We ran r2SCAN+rVV10 on initially bare Al(100), after adsorbing 9.4 N per nm² (1.27 nm² cell) (remark: a rebuilt layer, which a real surface needn't reach; from a provisional projection) and found that its mean ICOHP of the intact back bonds to Al before the modification (lifted surface Al bonded to 3 N of the added atoms) is -2.58 eV and its mean ICOHP of the intact back bonds to Al after the modification (lifted surface Al bonded to 3 N of the added atoms) is -0.52 eV.